crystal; space group; system; theory; remark; result
WO(C₂H₄)Cl₃* → WOCl₃* + C₂H₄* on W(110); -; -; harmonic transition-state theory on r2SCAN+rVV10//rev-vdW-DF2; "the same calculation in rev-vdW-DF2 missed its lab check on barriers; a bond is so stretched that an adsorbate may be little more than its pieces; the barrier may be far too high, as the path may not begin at the reactant's lowest pose; only an estimate, as no saddle converged"; "lg(k_fwd/s⁻¹) at 200 °C -1.8; lg(k_fwd/s⁻¹) at 300 °C 1.2; lg(k_fwd/s⁻¹) at 400 °C 3.4"
SiCl3N(CH3)2 adsorbed on Si-terminated ZrSi2(021) (axes c < a < b); -; -; RPBE//rev-vdW-DF2; the same calculation in rev-vdW-DF2 missed its lab check; "surface binding energy of the adsorbate, E_b (negative if bound) 0.33 eV; formation energy against CH₄(g), NH₃(g), SiH₄(g), HCl(g) and H₂(g) 0.14 eV"
monoclinic (P21/c) HfO2 with La on 3.12% of the cation sites, Gd on 3.12% of the cation sites and compensating vacancies on 1.56% of the O sites; -; stress-free, one quasi-random Hf30LaGdO63 cell; HSE; "not checked against measurements; 4f levels left out"; computed energy gap (counting any defect levels) 5.17 eV
alpha-aluminium oxide; -; Y_Al; DD-RSH-CAM; -; "distance between Y and its nearest neighbor O in the +2 charge state 2.00 Å; Y dopant offset from the lattice site at q = +2 0.51 Å; distance between Y and its nearest neighbor O in the +1 charge state 2.07 Å; Y dopant offset from the lattice site at q = +1 0.33 Å; distance between Y and its nearest neighbor O in the 0 charge state 2.06 Å; Y dopant offset from the lattice site at q = 0 0.30 Å"
HNMe2 adsorbed on β-Si3N4(0001) with 6.0 F and 6.0 NH per nm²; -; adsorbed as the whole molecule, 0.67 per square nanometre; r2SCAN+rVV10; -; "deformation energy of the surface 0.05 eV; E_def(adsorbate) 0.00 eV; adsorbate-slab interaction energy, excluding deformation energies -0.59 eV; non-local van der Waals contribution to the adsorption energy -0.22 eV"
solid Cd(Me)2; -; molecular crystal in the P21/c structure, primitive cell of 4 formula units; r2SCAN+rVV10//rev-vdW-DF2; "the same calculation in rev-vdW-DF2 missed its lab check on differences between like compounds; melting and decomposition are ignored"; "decadic logarithm of the saturation pressure p_sat in Pa at -100 °C -5.4; decadic logarithm of the saturation pressure p_sat in Pa at -50 °C -1.2; decadic logarithm of the saturation pressure p_sat in Pa at 0 °C 1.4; decadic logarithm of the saturation pressure p_sat in Pa at 25 °C 2.4; sublimation point at 1 Torr 291 K"
an O vacancy in amorphous InGaZnO4 of low density (5.53 g/cm³); -; mean over sites, Fermi level at the conduction band minimum, against ½O2; HSE; "a learned potential made the glass; not checked against measurements; some of its traps are shallow in r2SCAN, and may ionise in a larger cell"; formation energy in charge state 0 3.36 eV
hydrogenated a-SiCN containing 21 atom % H (Si₄₆N₃₂C₂₆H₂₈ supercell); -; reaction Si-H + HF → Si-F + H2 of one molecule with one Si-H bond, at one 1.49 Å bond picked as typical, with the attacked Si bonded to H at 1.49, N at 1.87, C at 1.88 and C at 1.98 Å, and the leaving H to 1 Si; r2SCAN+rVV10; "this method missed its lab check on reaction energies; the glass is a bond-switching model; this glass's gap and easiest reactions may be those of defects"; "change in Gibbs free energy for reaction plus byproduct release to the gas at 1 bar per gaseous species and 25 °C -1.55 eV; change in Gibbs free energy for reaction plus byproduct release to the gas at 1 bar per gaseous species and 400 °C -1.47 eV; change in Gibbs free energy for reaction plus byproduct release to the gas at 1 bar per gaseous species and 900 °C -1.40 eV"
a-HfO₂ (6.7 OH/nm²); -; "reaction O-H* + Hf(OtBu)4 → O-Hf(OtBu)3* + tBuOH (Hf(OtBu)4 = tetrakis(tert-butoxo)hafnium) at a full inhibitor layer of acetylacetone (enol) (bound by Hacac + OH* → C5H7O2* + H2O; 3.3 per nm²), A = 1.19 nm², P = 10 Pa"; transition-state theory on ωB97M-V//r2SCAN+rVV10; "not checked against measurements; crowded by its periodic images; from a constrained structure, not a true saddle; one patch of a glass that a learned potential made; with estimated vibrations"; lg(k/s⁻¹) for the reaction starting from the adsorbed state, 250 °C -31.1
LaNiZn; P-62m, #189; r2SCAN-relaxed structure; GGA-PBEsol; -; "G/A (ballistic) across (0001) 0.601 ×10¹⁵ S/m²; G/A (ballistic) across (10-10) 0.413 ×10¹⁵ S/m²; G/A (ballistic) across (11-20) 0.415 ×10¹⁵ S/m²; G/A (ballistic) across (10-11) 0.584 ×10¹⁵ S/m²"
a shorted capacitor of tetragonal (P4mm) PbZr0.5Ti0.5O3 (001) between IrO2-ended SrIrO3(001) electrodes; -; 17 cation planes thick, ending in PbO, ordered alloy, cubic perovskite SrIrO3 strained to fit the film, abrupt single-domain model; r2SCAN+rVV10; "not checked against measurements; sensitive to spin"; internal electric field along the film normal (positive along the polarization) -3.6 MV/cm
ZnO in the wurtzite structure; -; (0001) film, ε_xx = ε_yy = +3%; HSE06 on r2SCAN+rVV10 geometries; this method missed its lab check; computed energy gap 2.57 eV
gaseous Ti(OMe)3⁺; -; singlet, cation of: trimethoxotitanium; ωB97X-D3(BJ); -; energy of zero-point vibrations 3.444 eV
gallium(III) antimonide; -; H_Sb, growth conditions chosen to minimise the dopant's formation energy, chemical potentials of -0.71 eV (H) and -0.42 eV (Sb) referenced to the elements; r2SCAN+rVV10 with HSE06 band edges; "an unsure finite-size correction; the defect may not keep this charge in a larger cell; not checked against measurements"; formation energy at the VBM for charge state -3 5.49 eV
first transition state in the aqueous cleavage of the B-N bond of B(NH2)(OH)-NHB(NH2)2 (a cluster model of boron nitride) by OH⁻; -; "3 further explicit waters, etchant at 1 mol/L, associative path; at this point: B-O forms"; B3LYP-D4/C-PCM; -; "internuclear distance of the scissile B–N bond to the leaving group 1.467 Å; modulus of the imaginary frequency ω_i 289 cm-1; length of the partially formed B-O bond 2.083 Å; angle between the forming bond and the leaving-group bond 100 deg"
bare TiN(100) vs. a-SiO₂, σ(OH) = 4.1 nm⁻²; -; "initial uptake of HfCl4 after the inhibitor acetylacetone (enol) (100 Pa; a full layer wherever it stays), 10 Pa precursor partial pressure"; transition-state theory on optB88-vdW//r2SCAN+rVV10 (no better than guessing on published processes); "r2SCAN+rVV10 missed its lab check on sticking probabilities; first steps on ideal surfaces, not a film's selectivity; one patch of a glass that a learned potential made; the limits are for a further step that takes 1 s or no time; the slab has a lower form; this approach missed its lab check on selectivity; uptake on TiN(100) is rough"; "lower-bound log₁₀ uptake-rate ratio, TiN(100)/SiO₂, at 150 °C -18.2; lower-bound log₁₀ uptake-rate ratio, TiN(100)/SiO₂, at 250 °C -18.0; lower-bound log₁₀ uptake-rate ratio, TiN(100)/SiO₂, at 350 °C -17.7; upper estimate of the log10 relative uptake rate, TiN (100) versus SiO₂, at 150 °C -10.8; upper estimate of the log10 relative uptake rate, TiN (100) versus SiO₂, at 250 °C -9.7; upper estimate of the log10 relative uptake rate, TiN (100) versus SiO₂, at 350 °C -8.8"